Simulation summary

* Al-site Sc at the commensurate Al3Sc(111)/TiN(111) heterointerface, N-terminated on the TiN side, single antisite per 0.87 nm², domain-matched 1:4 in surface cells, rotated 0°, residual strain of -3.4% and -3.4% in the TiN: RPBE (remark: the same calculation in r2SCAN missed its lab check; an idealized interface, with no sites tried inside the TiN; the conductor would break within itself first) Rice–Wang change in the work of separation per antisite atom on the Al3Sc fracture surface (negative if embrittling) 1.10 eV